Calculated properties

clean (0001) surface of ruthenium, reaction MoO2(acac)2 → MoO2(acac)* + acac* (MoO2(acac)2 = bis(acetylacetonato)dioxomolybdenum), 1.57 nm² cell / RPBE//r2SCAN+rVV10 (remark: r2SCAN+rVV10 missed its lab check on barriers; a bond of the adsorbed molecule is much longer than in the gas; a higher saddle may lie on the way; an unconfirmed saddle) / ΔE‡ (from the adsorbed state) 0.50 eV
non-crystalline Ta2O5 (OH coverage 4.7 nm⁻²) carrying the Mo(cht)(CO)2* fragment of Mo(cht)(CO)3 → Mo(cht)(CO)2* + CO, reaction Mo(cht)(CO)2* + H2 → MoH(CO)2(cht·H)* (with further changes of bonds), 1.27 nm² cell / HSE06-D3(BJ)//r2SCAN+rVV10 (remark: not checked against measurements; a higher saddle may lie on the way; one patch of a glass that a learned potential made; other bonds change too; the slab has a lower form) / ΔE‡ (from the adsorbed state) 1.52 eV / ΔE‡ relative to the separated reactants 1.37 eV
TiN(111), with a full layer of O in the places of the next N, and H on one O in three, carrying the product of O-H* + Mo(NMe2)4 → O-Mo(NMe2)3* + HNMe2, reaction Mo(NMe2)3* + H2 → MoH(NMe2)2* + HNMe2, 0.93 nm² cell / r2SCAN+rVV10 (remark: not checked against measurements; the precursor's own reaction is doubtful) / ΔE‡ (from the adsorbed state) 1.73 eV / ΔE‡ relative to the separated reactants 1.60 eV / reaction energy from the separated reactants to the separated products 0.60 eV
bare Cu(100), reaction C4H9S* → C4H9* + S* at a full inhibitor layer of butanethiol (bound by BuSH → C4H9S* + ½ H2; 5.9 per nm²), 1.01 nm² cell / rev-vdW-DF2//r2SCAN+rVV10 (remark: r2SCAN+rVV10 missed its lab check on layers' densities and losses) / activation energy E_a 0.89 eV